Computed values

* hydroxylated α-cristobalite SiO2(101) (single silanols, 4.9 OH/nm²), band of the Si-O stretch of O bonded to Hf and Si (one mode per cell) at the reacting site after the step O-H* + Hf(MeCp)2Me(OMe) → O-Hf(MeCp)2(OMe)* + CH4, cell area 1.6 nm²: GGA-PBEsol (remark: not checked against measurements; another conformer than in r2SCAN+rVV10; the product may have lower forms; rough, from few k-points) infrared intensity (per cell, summed over both in-plane directions) 55 km/mol
* Ru(0001) + 1/4 ML O (hcp hollows, 2×2), band of the antisymmetric In-C stretch of CH3 bonded to In (one mode per cell) at the reacting site after the step InMe3 → InMe2* + Me*, cell area 1.0 nm²: GGA-PBEsol (remark: not checked against measurements; another conformer than in r2SCAN+rVV10; the product may have lower forms) infrared intensity (per cell, field normal to the surface) 0.1 km/mol
* a-InGaZnO4 surface at a coverage of 6.9 OH/nm², band of the Ga-O stretch of OH bonded to Ga (the lower in wavenumber of 2 such; one mode per cell) at the reacting site before the step O-H* + SiMe3(NMe2) → O-SiMe3* + HNMe2, cell area 1.2 nm²: GGA-PBEsol (remark: not checked against measurements; one small patch, and a learned potential made the glass; rough, from few k-points) infrared intensity (per cell, summed over both in-plane directions) 0.5 km/mol
* Mo(110) with 0.5 ML O in threefold hollows, (2×1), band of the in-plane vibration of H bonded to three Mo (mixed with the up-and-down vibration of H bonded to three Mo; the higher in wavenumber of 2 such; one mode per cell) at the reacting site after the step H2S → SH* + H* (H2S dissociates at a bond to H), cell area 1.1 nm²: rev-vdW-DF2 (remark: not checked against measurements; the product may have lower forms) infrared intensity (per cell, field normal to the surface) 0.6 km/mol
* hydroxylated alpha-Al2O3 (0001) carrying 15.3 × 10¹⁴ bridging OH/cm², band of the bend of OH bonded to two Al (the 3rd highest in wavenumber of 3 such; one mode per cell) at the reacting site before the step O-H* + SiPh(OMe)3 → O-SiPh(OMe)2* + MeOH, cell area 1.4 nm²: GGA-PBEsol (remark: not checked against measurements; less sure, as it couples to atoms that were held) infrared intensity (per cell, field normal to the surface) 8.8 km/mol
* otherwise hydrogen-terminated Si(111) surface, band of the wag of BH2 bonded to Si (one mode per cell) at the reacting site after the step BH3(g) → BH2* + H* (at two neighbouring top atoms (bare Si and bare Si)), cell area 1.2 nm²: r²SCAN+rVV10 (remark: not checked against measurements; the product may have lower forms) infrared intensity (per cell, field normal to the surface) 3.3 km/mol
* β-Si3N4(10-10) with 4.5 NH2 and 4.5 NH per nm², band of the antisymmetric deformation of CH3 bonded to Si (6 modes per cell) at the reacting site after the step N-H* + SiMe3(NMe2) → N-SiMe3* + HNMe2, 1.3 nm² cell: GGA-PBEsol (remark: not checked against measurements; the product may have lower forms) infrared intensity (per cell, field normal to the surface) 6.7 km/mol
* Ge(111) with each topmost Ge atom capped by a single H, band of the skeletal bend at Mo bonded to Cl, Ge and two O (one mode per cell) at the reacting site after the step Ge-H* + MoO2Cl2 → Ge-MoO2Cl* + HCl, cell area 1.2 nm²: rev-vdW-DF2 (remark: not checked against measurements; the product may have lower forms) infrared intensity (per cell, field normal to the surface) 0.9 km/mol
* hydroxylated bixbyite Y2O3(111), with 3.1 bridging OH per nm², band of the bend of OH bonded to three Y (the higher in wavenumber of 2 such; one mode per cell) at the reacting site after the step O-H* + MoO2Cl2 → O-MoO2Cl* + HCl, 1.9 nm² cell: rev-vdW-DF2 (remark: not checked against measurements; the product may have lower forms) infrared intensity (per cell, field normal to the surface) 1.6 km/mol
* uncovered (111) face of rhodium, band of the antisymmetric C-H stretch of CH3 bonded to Al and Rh (2 modes per cell) at the reacting site after the step AlMe3 → AlMe2* + Me*, cell area 1.0 nm²: r²SCAN+rVV10 (remark: not checked against measurements; the product may have lower forms) infrared intensity (per cell, field normal to the surface) 1.6 km/mol
* hydroxylated hexagonal La2O3(0001) surface with 10.0 OH/nm², band of the bend of OH bonded to three La (mixed with the bend of OH bonded to two La; the 2nd highest in wavenumber of 4 such; one mode per cell) at the reacting site before the step O-H* + HfCl4 → O-HfCl3* + HCl, cell area 1.2 nm²: GGA-PBEsol (remark: not checked against measurements; one of several forms of this termination; rough, from few k-points) infrared intensity (per cell, summed over both in-plane directions) 61 km/mol
* AlN(10-10) surface with each top-layer Al capped by one NH2 and each top-layer N by one H, band of the rock of NH2 bonded to Al (2 modes per cell) at the reacting site before the step N-H* + Hf(NEtMe)4 → N-Hf(NEtMe)3* + HNEtMe, cell area 0.9 nm²: GGA-PBEsol (remark: not checked against measurements; less sure, as it couples to atoms that were held) infrared intensity (per cell, field normal to the surface) 0.6 km/mol
* uncovered (111) face of iridium, band of the C-H stretch of CH3 bonded to O (the 2nd highest in wavenumber of 3 such; one mode per cell) at the reacting site before the step OMe* + H* → MeOH (earlier: MeOH dissociates at a bond to H), cell area 1.0 nm²: rev-vdW-DF2 (remark: not checked against measurements) infrared intensity (per cell, field normal to the surface) 0.1 km/mol
* hydroxylated (001) surface of monoclinic ZrO2 with 7.5 bridging OH groups per nm², band of the O-H stretch of hydrogen-bonded OH bonded to two Zr (3 modes per cell) at the reacting site before the step O-H* + SiMe3(NMe2) → O-SiMe3* + HNMe2, cell area 1.1 nm²: GGA-PBEsol (remark: not checked against measurements) infrared intensity (per cell, field normal to the surface) 7.8 km/mol
* uncovered (110) face of tungsten, band of the C-C stretch of CH bonded to two C and Ru (mixed with the bend of CH bonded to two C and Ru; the higher in wavenumber of 2 such; 2 modes per cell) at the reacting site after the step RuCp2 → Ru(C5H5)* + C5H5*, cell area 1.1 nm²: r²SCAN+rVV10 (remark: not checked against measurements; the product may have lower forms) infrared intensity (per cell, field normal to the surface) 0.3 km/mol
* H-passivated 4H-SiC(0001) with one H per top-layer Si atom, band of the rock of CH3 bonded to N (mixed with the antisymmetric N-C stretch of CH3 bonded to N; the 2nd highest in wavenumber of 3 such; 4 modes per cell) at the reacting site after the step Si-H* + Hf(NMe2)4 → Si-Hf(NMe2)3* + HNMe2, cell area 1.0 nm²: GGA-PBEsol (remark: not checked against measurements; the product may have lower forms) infrared intensity (per cell, field normal to the surface) 8.7 km/mol
* adsorbate-free rutile SnO2(110), band of the Mo-O stretch of O bonded to Mo and Sn (one mode per cell) at the reacting site after the step MoO2Cl2 → MoO2Cl* + Cl*, cell area 1.3 nm²: rev-vdW-DF2 (remark: not checked against measurements; the product may have lower forms) infrared intensity (per cell, field normal to the surface) 17 km/mol
* zinc-blende ZnS(110) with 1 ML of H2S (one per surface Zn), one-third dissociated into SH and H, band of the bend of SH bonded to three Zn (the lower in wavenumber of 2 such; one mode per cell) at the reacting site after the step S-H* + HfCl4 → S-HfCl3* + HCl, cell area 1.2 nm²: GGA-PBEsol (remark: not checked against measurements; the product may have lower forms; less sure, as it couples to atoms that were held; rough, from few k-points) infrared intensity (per cell, summed over both in-plane directions) 130 km/mol
* a-HfO2 surface at a coverage of 6.7 OH/nm², band of the O-H stretch of OH bonded to Hf and Mo (one mode per cell) at the reacting site after the step O-H* + MoO2Cl2 → O-MoO2Cl* + HCl, cell area 1.2 nm²: r²SCAN+rVV10 (remark: not checked against measurements; one small patch, and a learned potential made the glass; the product may have lower forms) infrared intensity (per cell, field normal to the surface) 4.8 km/mol